Simulation summary

Compound & Space group & Case & observed & Theory & Remark & Result \\
\hline
bismuth triselenide & Immm, orthorhombic & - & Bi2Se3 (tetradymite, R-3m): band gap = 0.27 eV (298 K) & r2SCAN+rVV10 & - & theoretical band gap 0.54 eV \\
NiFe2SnS6 & P-3m1 & - & - & DFT (r2SCAN) & - & net moment 0.00 μB per atom \\
YPtCd$_2$ & Cmcm, orthorhombic & - & - & DFT (r2SCAN) & - & density 9.75 g/cm³; energy above competing phases 24 meV/atom; cohesive energy 3.69 eV/atom; states at Fermi level 0.46 per eV per atom \\
Bi$_4$TeSe$_5$ & Pm, monoclinic & - & - & optB86b-vdW & - & energy of formation -0.36 eV per atom \\
YRe$_2$B$_2$ & Fddd, orthorhombic & - & - & DFT (r2SCAN) & - & net moment 0.00 μB per atom \\
Cs2Ca3Ge8 & C2/m & - & - & DFT (r2SCAN) & - & net moment 0.00 μB per atom \\
BaLaNiO4 & I4mm & - & - & r2SCAN+U & the magnetic order is undecided & net moment 0.14 μB per atom \\
In$_3$GaS$_4$ & Cm, monoclinic & - & - & DFT (r2SCAN) & - & energy of formation -0.71 eV per atom \\
BiMg$_2$GaS$_5$ & P3m1, trigonal & - & - & DFT (r2SCAN) & - & electronic permittivity by r2SCAN 6.41 \\
Rb3CdF5 & P4/mmm & - & - & DFT (r2SCAN) & - & net moment 0.00 μB per atom \\
CuGeSiO$_5$ & Imm2, orthorhombic & - & - & r2SCAN+rVV10 & - & energy of formation -1.95 eV per atom \\
SrMoCl$_4$ & P4/mmm, tetragonal & - & - & rev-vdW-DF2 & - & energy of formation -1.78 eV per atom \\
Li$_3$Sc$_3$Ni$_2$Ge$_3$ & P3m1, trigonal & - & - & DFT (PBE) & - & volume 15.0 Å³ per atom \\
Ti$_2$Sn & I4/mmm, tetragonal & - & - & DFT (PBE) & - & largest atomic moment 0.46 μB; magnetisation 0.00 T; size of the spin polarisation at Fermi level 0.0 %; lead of parallel spins over the best other order -6 meV per magnetic atom \\
cubic spinel zinc aluminum sulfide & - & gap: HSE06 & - & the Bethe-Salpeter equation (on r2SCAN's bands) & - & binding energy of the lowest singlet exciton by the Bethe-Salpeter equation 0.152 eV \\
La$_2$SbAs & R$\bar{3}$m, rhombohedral & - & - & r2SCAN+rVV10 & - & energy of formation -1.66 eV per atom \\